Relaxed structures from a DFT study of these cases:
- the (10-13)[1-210] symmetric tilt grain boundary in hcp Ru; pulled along its normal at 0 K with the lateral lattice held, 44-site bicrystal 2.7 Å across at its narrowest with boundaries 13 Å apart
- a perfect crystal of hcp Ru; pulled normal to (10-13) at 0 K with the lateral lattice held and no shear, in its smallest cell

They can include metastable forms, forms that only their symmetry keeps from distorting, and reference structures, such as a clean host or a free molecule. Many lattices were held, and may come from another functional. Learned potentials proposed many of the starting structures, and made any amorphous part.

A periodic cell (44 Ru atoms), relaxed in RPBE with the lattice held, which leaves a tensile stress of 31.9 GPa along z:
44
Lattice="2.7352 0 0 -1.3676 8.3118 0 0 0 30.3259" pbc="T T T"
Ru 2.051 0.87 1.384
Ru 0.682 5.48 1.379
Ru 0.683 3.026 2.208
Ru -0.686 7.493 2.922
Ru -0.685 4.965 3.725
Ru 2.05 1.346 4.217
Ru 0.683 7.136 5.287
Ru 0.682 3.334 5.797
Ru 0.682 0.828 6.537
Ru -0.686 5.396 7.018
Ru 2.052 2.925 8.139
Ru 0.683 7.494 8.62
Ru 0.683 4.987 9.359
Ru 0.683 1.185 9.869
Ru -0.684 6.974 10.941
Ru 2.05 3.357 11.433
Ru 2.051 0.829 12.234
Ru 0.683 5.296 12.95
Ru 0.684 2.842 13.778
Ru -0.684 7.452 13.772
Ru 2.052 0.909 15.425
Ru -0.684 4.786 15.405
Ru -0.684 7.321 16.732
Ru 0.684 2.835 16.795
Ru 0.684 5.246 17.916
Ru 2.052 0.737 18.211
Ru 2.052 3.207 19.237
Ru -0.684 7.003 19.543
Ru 0.683 1.166 20.613
Ru 0.683 4.962 20.843
Ru 0.683 7.427 21.931
Ru 2.051 2.925 22.226
Ru -0.684 5.395 23.256
Ru 0.683 0.894 23.551
Ru 0.684 3.359 24.641
Ru 0.683 7.156 24.869
Ru 2.051 1.318 25.939
Ru -0.684 5.115 26.247
Ru -0.685 7.584 27.271
Ru 0.683 3.075 27.566
Ru 0.682 5.486 28.689
Ru 2.05 1 28.751
Ru 2.049 3.535 30.079
Ru -0.686 7.413 30.059

A periodic cell (2 Ru atoms), relaxed in r2SCAN with the lattice held, which leaves a tensile stress of 0.2 GPa along z:
2
Lattice="1.3541 2.0052 1.2165 -2.7082 0 0 0 -2.2142 3.6496" pbc="T T T"
Ru -1.355 0.114 1.317
Ru 0.001 -0.323 3.549

A periodic cell (2 Ru atoms), relaxed in r2SCAN with the lattice held, which leaves a tensile stress of 17.1 GPa along z:
2
Lattice="1.3541 2.0052 1.253 -2.7082 0 0 0 -2.2142 3.7591" pbc="T T T"
Ru -1.355 0.114 1.357
Ru 0.001 -0.323 3.655

A periodic cell (2 Ru atoms), relaxed in r2SCAN with the lattice held, which leaves a tensile stress of 29.8 GPa along z:
2
Lattice="1.3541 2.0052 1.2895 -2.7082 0 0 0 -2.2142 3.8685" pbc="T T T"
Ru -1.355 0.116 1.4
Ru 0.001 -0.325 3.758

A periodic cell (2 Ru atoms), relaxed in r2SCAN with the lattice held, which leaves a tensile stress of 38.4 GPa along z:
2
Lattice="1.3541 2.0052 1.326 -2.7082 0 0 0 -2.2142 3.978" pbc="T T T"
Ru -1.355 0.119 1.452
Ru 0 -0.328 3.852

A periodic cell (2 Ru atoms), relaxed in r2SCAN with the lattice held, which leaves a tensile stress of 40.9 GPa along z:
2
Lattice="1.3541 2.0052 1.3625 -2.7082 0 0 0 -2.2142 4.0875" pbc="T T T"
Ru -1.354 0.125 1.539
Ru 0 -0.334 3.911

A periodic cell (2 Ru atoms), relaxed in r2SCAN with the lattice held, which leaves a tensile stress of 37.7 GPa along z:
2
Lattice="1.3541 2.0052 1.399 -2.7082 0 0 0 -2.2142 4.197" pbc="T T T"
Ru -1.354 0.131 1.647
Ru 0 -0.34 3.949

A periodic cell (2 Ru atoms), relaxed in r2SCAN with the lattice held, which leaves a tensile stress of 35.2 GPa along z:
2
Lattice="1.3541 2.0052 1.4355 -2.7082 0 0 0 -2.2142 4.3065" pbc="T T T"
Ru -1.355 0.135 1.74
Ru 0.001 -0.344 4.002

A periodic cell (2 Ru atoms), relaxed in r2SCAN with the lattice held, which leaves a tensile stress of 33.6 GPa along z:
2
Lattice="1.3541 2.0052 1.472 -2.7082 0 0 0 -2.2142 4.416" pbc="T T T"
Ru -1.354 0.139 1.827
Ru 0 -0.348 4.061

A periodic cell (2 Ru atoms), relaxed in r2SCAN with the lattice held, which leaves a tensile stress of 39.5 GPa along z:
2
Lattice="1.3541 2.0052 1.3808 -2.7082 0 0 0 -2.2142 4.1423" pbc="T T T"
Ru -1.354 0.128 1.595
Ru 0 -0.337 3.928

A periodic cell (2 Ru atoms), relaxed in r2SCAN with the lattice held, which leaves a tensile stress of 40.4 GPa along z:
2
Lattice="1.3541 2.0052 1.3716 -2.7082 0 0 0 -2.2142 4.1149" pbc="T T T"
Ru -1.354 0.126 1.566
Ru 0 -0.335 3.92

A periodic cell (2 Ru atoms), relaxed in PBEsol with the lattice held, which leaves a compressive stress of 0.1 GPa along z:
2
Lattice="1.3462 1.9935 1.2095 -2.6925 0 0 0 -2.2014 3.6284" pbc="T T T"
Ru -1.347 0.114 1.31
Ru 0.001 -0.321 3.528

A periodic cell (2 Ru atoms), relaxed in PBEsol with the lattice held, which leaves a tensile stress of 17.5 GPa along z:
2
Lattice="1.3462 1.9935 1.2458 -2.6925 0 0 0 -2.2014 3.7373" pbc="T T T"
Ru -1.347 0.114 1.349
Ru 0.001 -0.321 3.634

A periodic cell (2 Ru atoms), relaxed in PBEsol with the lattice held, which leaves a tensile stress of 30.7 GPa along z:
2
Lattice="1.3462 1.9935 1.282 -2.6925 0 0 0 -2.2014 3.8461" pbc="T T T"
Ru -1.347 0.115 1.391
Ru 0.001 -0.323 3.737

A periodic cell (2 Ru atoms), relaxed in PBEsol with the lattice held, which leaves a tensile stress of 39.6 GPa along z:
2
Lattice="1.3462 1.9935 1.3183 -2.6925 0 0 0 -2.2014 3.955" pbc="T T T"
Ru -1.347 0.119 1.442
Ru 0 -0.327 3.831

A periodic cell (2 Ru atoms), relaxed in PBEsol with the lattice held, which leaves a tensile stress of 43.0 GPa along z:
2
Lattice="1.3462 1.9935 1.3546 -2.6925 0 0 0 -2.2014 4.0638" pbc="T T T"
Ru -1.346 0.126 1.523
Ru 0 -0.333 3.895

A periodic cell (2 Ru atoms), relaxed in PBEsol with the lattice held, which leaves a tensile stress of 39.9 GPa along z:
2
Lattice="1.3462 1.9935 1.3909 -2.6925 0 0 0 -2.2014 4.1727" pbc="T T T"
Ru -1.346 0.133 1.63
Ru 0 -0.341 3.934

A periodic cell (2 Ru atoms), relaxed in PBEsol with the lattice held, which leaves a tensile stress of 37.5 GPa along z:
2
Lattice="1.3462 1.9935 1.4272 -2.6925 0 0 0 -2.2014 4.2816" pbc="T T T"
Ru -1.347 0.139 1.723
Ru 0.001 -0.347 3.985

A periodic cell (2 Ru atoms), relaxed in PBEsol with the lattice held, which leaves a tensile stress of 36.2 GPa along z:
2
Lattice="1.3462 1.9935 1.4635 -2.6925 0 0 0 -2.2014 4.3904" pbc="T T T"
Ru -1.346 0.143 1.81
Ru 0 -0.351 4.044

A periodic cell (2 Ru atoms), relaxed in PBEsol with the lattice held, which leaves a tensile stress of 41.8 GPa along z:
2
Lattice="1.3462 1.9935 1.3728 -2.6925 0 0 0 -2.2014 4.1183" pbc="T T T"
Ru -1.346 0.129 1.577
Ru 0 -0.337 3.914

A periodic cell (2 Ru atoms), relaxed in PBEsol with the lattice held, which leaves a tensile stress of 42.6 GPa along z:
2
Lattice="1.3462 1.9935 1.3637 -2.6925 0 0 0 -2.2014 4.0911" pbc="T T T"
Ru -1.346 0.128 1.55
Ru 0 -0.336 3.905

A periodic cell (2 Ru atoms), relaxed in RPBE with the lattice held, which leaves a tensile stress of 0.1 GPa along z:
2
Lattice="1.3676 2.0252 1.2287 -2.7352 0 0 0 -2.2363 3.686" pbc="T T T"
Ru -1.369 0.115 1.331
Ru 0.001 -0.327 3.584

A periodic cell (2 Ru atoms), relaxed in RPBE with the lattice held, which leaves a tensile stress of 15.1 GPa along z:
2
Lattice="1.3676 2.0252 1.2655 -2.7352 0 0 0 -2.2363 3.7966" pbc="T T T"
Ru -1.369 0.115 1.371
Ru 0.001 -0.327 3.692

A periodic cell (2 Ru atoms), relaxed in RPBE with the lattice held, which leaves a tensile stress of 26.2 GPa along z:
2
Lattice="1.3676 2.0252 1.3024 -2.7352 0 0 0 -2.2363 3.9072" pbc="T T T"
Ru -1.369 0.117 1.414
Ru 0.001 -0.328 3.796

A periodic cell (2 Ru atoms), relaxed in RPBE with the lattice held, which leaves a tensile stress of 33.6 GPa along z:
2
Lattice="1.3676 2.0252 1.3393 -2.7352 0 0 0 -2.2363 4.0178" pbc="T T T"
Ru -1.368 0.121 1.468
Ru 0 -0.332 3.889

A periodic cell (2 Ru atoms), relaxed in RPBE with the lattice held, which leaves a tensile stress of 35.6 GPa along z:
2
Lattice="1.3676 2.0252 1.3761 -2.7352 0 0 0 -2.2363 4.1283" pbc="T T T"
Ru -1.368 0.127 1.557
Ru 0 -0.338 3.947

A periodic cell (2 Ru atoms), relaxed in RPBE with the lattice held, which leaves a tensile stress of 32.7 GPa along z:
2
Lattice="1.3676 2.0252 1.413 -2.7352 0 0 0 -2.2363 4.2389" pbc="T T T"
Ru -1.368 0.132 1.665
Ru 0 -0.343 3.987

A periodic cell (2 Ru atoms), relaxed in RPBE with the lattice held, which leaves a tensile stress of 30.6 GPa along z:
2
Lattice="1.3676 2.0252 1.4498 -2.7352 0 0 0 -2.2363 4.3495" pbc="T T T"
Ru -1.368 0.137 1.759
Ru 0 -0.348 4.04

A periodic cell (2 Ru atoms), relaxed in RPBE with the lattice held, which leaves a tensile stress of 29.4 GPa along z:
2
Lattice="1.3676 2.0252 1.4867 -2.7352 0 0 0 -2.2363 4.4601" pbc="T T T"
Ru -1.368 0.141 1.846
Ru 0 -0.352 4.1

A periodic cell (2 Ru atoms), relaxed in RPBE with the lattice held, which leaves a tensile stress of 34.3 GPa along z:
2
Lattice="1.3676 2.0252 1.3945 -2.7352 0 0 0 -2.2363 4.1836" pbc="T T T"
Ru -1.368 0.129 1.613
Ru 0 -0.34 3.966

A periodic cell (2 Ru atoms), relaxed in RPBE with the lattice held, which leaves a tensile stress of 35.1 GPa along z:
2
Lattice="1.3676 2.0252 1.3853 -2.7352 0 0 0 -2.2363 4.156" pbc="T T T"
Ru -1.368 0.128 1.585
Ru 0 -0.339 3.956
